DFT results

At the LAK on r²SCAN geometries level, an O atom (bonded to 2 In and 2 Zn; 2.74 Å from the defect) at an O vacancy (charge +2; the missing O was bonded to 2 In and 1 Zn; nearest metals In at 2.2 Å, Zn at 2.4 Å, In at 2.4 Å, In at 3.1 Å and Zn at 3.2 Å) in amorphous indium gallium zinc oxide with an atomic ratio of In:Ga:Zn = 2:1:1 (remark: such values missed their lab check; a learned potential made the glass) shows a ¹⁷O C_Q of -2.85 MHz.
According to r2SCAN, an O atom (bonded to 1 In, 1 Ga and 1 Zn; 2.68 Å from the defect) at an O vacancy holding one H (charge -1; as H on metal; the missing O was bonded to 1 In, 1 Ga and 2 Zn; nearest metals Ga at 1.9 Å, Zn at 2.0 Å, In at 2.2 Å, Zn at 2.7 Å and Ga at 3.5 Å) in amorphous InGaZnO4 of low density (5.53 g/cm³) (remark: such values missed their lab check; a learned potential made the glass; it may ionize in a larger cell; metals trap two of the electrons, and in HSE06 such forms are almost never as stable as charge +1) has a ¹⁷O C_Q of 5.75 MHz and a quadrupolar asymmetry parameter η$_{Q}$ of 0.73.
At the LAK on r²SCAN geometries level, an O atom (bonded to 1 Ga and 2 Zn; 2.92 Å from the defect) at an O vacancy holding one H (charge -1; as H on metal; the missing O was bonded to 4 Zn; nearest metals Zn at 1.4 Å, Zn at 1.6 Å, Zn at 1.8 Å, Zn at 2.2 Å and Zn at 3.6 Å) in amorphous Ga-Zn-O with Ga:Zn = 1:5 (remark: such values missed their lab check; a learned potential made the glass; metals trap two of the electrons, and in HSE06 such forms are almost never as stable as charge +1; the sign means little, as η is near 1) shows a ¹⁷O C_Q of -4.44 MHz.
At the HSE06 on r²SCAN geometries level, an O atom (bonded to 1 In, 1 Ga and 1 Zn; 1.85 Å from the defect) at interstitial H (charge -1; as a hydroxyl; nearest metals Zn at 2.5 Å, In at 2.7 Å, Ga at 2.8 Å, In at 2.8 Å and In at 3.0 Å) in amorphous indium gallium zinc oxide with an atomic ratio of In:Ga:Zn = 1:3:2 (remark: such values missed their lab check; a learned potential made the glass; metals trap two of the electrons, and in HSE06 such forms are almost never as stable as charge +1; includes a lasting rearrangement of the glass) shows a ¹⁷O C_Q of 3.63 MHz.
According to r2SCAN, an O atom (bonded to 2 Ga and 1 Zn; 3.93 Å from the defect) at interstitial H (charge -1; as a hydroxyl; nearest metals Ga at 2.4 Å, Zn at 2.6 Å, Zn at 2.8 Å, In at 2.9 Å and Ga at 3.0 Å) in amorphous indium gallium zinc oxide with an atomic ratio of In:Ga:Zn = 4:2:3 (remark: such values missed their lab check; a learned potential made the glass; metals trap two of the electrons, and in HSE06 such forms are almost never as stable as charge +1) has a ¹⁷O C_Q of 4.39 MHz and a quadrupolar asymmetry parameter η$_{Q}$ of 0.89.
At the r²SCAN with semicore states level, an O atom (bonded to 4 Ga at 1.94 to 2.06 Å) in a-Ga$_{2}$O$_{3}$ (melt-quench model no. 2, without defects) (remark: such values missed their lab check; a learned potential made the glass) shows a ¹⁷O C_Q of -1.97 MHz.
According to r2SCAN, an O atom (bonded to 2 In and 2 Zn; 2.51 Å from the defect) at interstitial H (charge -1; as a hydroxyl; nearest metals Zn at 2.0 Å, Zn at 2.2 Å, Zn at 2.6 Å, In at 2.6 Å and Zn at 2.7 Å) in amorphous In-Zn-O with In:Zn = 1:3 (remark: such values missed their lab check; a learned potential made the glass; it may ionize in a larger cell; metals trap two of the electrons, and in HSE06 such forms are almost never as stable as charge +1) has a ¹⁷O C_Q of 1.70 MHz and a quadrupolar asymmetry parameter η$_{Q}$ of 0.79.
According to LAK on r²SCAN geometries, an O atom (bonded to 1 In and 2 Ga; 2.76 Å from the defect) at an O vacancy holding one H (charge +1; as H on metal; the missing O was bonded to 1 In and 2 Ga; nearest metals Ga at 1.7 Å, In at 2.0 Å, Ga at 2.8 Å, Ga at 2.9 Å and Ga at 3.3 Å) in amorphous indium gallium zinc oxide with an atomic ratio of In:Ga:Zn = 2:3:1 (remark: such values missed their lab check; a learned potential made the glass) has a ¹⁷O C_Q of 4.42 MHz.
At the LAK on r²SCAN geometries level, an O atom (bonded to 1 In, 1 Ga and 2 Zn; 3.70 Å from the defect) at interstitial H (charge -1; as H on metal; nearest metals Zn at 1.7 Å, In at 2.0 Å, Zn at 3.0 Å, In at 3.0 Å and Zn at 3.5 Å) in amorphous indium gallium zinc oxide with an atomic ratio of In:Ga:Zn = 2:1:3 (remark: such values missed their lab check; a learned potential made the glass; usually not the lowest form at this charge) shows a ¹⁷O C_Q of -2.49 MHz.
According to LAK on r²SCAN geometries, an O atom (bonded to 3 In; to 3 In and 1 Zn without the defect; 2.25 Å from the defect) at an O vacancy (charge +2; the missing O was bonded to 4 In; nearest metals In at 1.7 Å, In at 2.1 Å, In at 2.3 Å, In at 2.5 Å and Zn at 3.2 Å) in amorphous In-Ga-Zn oxide (In:Ga:Zn = 5:1:6) (remark: such values missed their lab check; a learned potential made the glass; includes a lasting rearrangement of the glass) has a ¹⁷O C_Q of 4.24 MHz.
At the r2SCAN level, an O atom (bonded to 2 In and 1 Ga; 3.21 Å from the defect) at interstitial H (charge -1; as a hydroxyl; nearest metals Ga at 2.4 Å, In at 2.8 Å, In at 2.9 Å, In at 3.1 Å and Ga at 3.1 Å) in amorphous indium gallium zinc oxide with an atomic ratio of In:Ga:Zn = 3:2:1 (remark: such values missed their lab check; a learned potential made the glass; metals trap two of the electrons, and in HSE06 such forms are almost never as stable as charge +1; includes a lasting rearrangement of the glass) shows a ¹⁷O C_Q of 5.56 MHz and a quadrupolar asymmetry parameter η$_{Q}$ of 0.28.
According to HSE06 on r²SCAN geometries, an O atom (bonded to 2 Ga and 1 Zn; 3.38 Å from the defect) at an O vacancy holding two H (charge 0; as two H on metals; the missing O was bonded to 1 In, 1 Ga and 2 Zn; nearest metals Ga at 1.8 Å, Zn at 1.8 Å, Zn at 2.5 Å, In at 2.9 Å and Zn at 3.5 Å) in amorphous indium gallium zinc oxide with an atomic ratio of In:Ga:Zn = 1:3:6 (remark: such values missed their lab check; a learned potential made the glass; includes a lasting rearrangement of the glass) has a ¹⁷O C_Q of 5.19 MHz.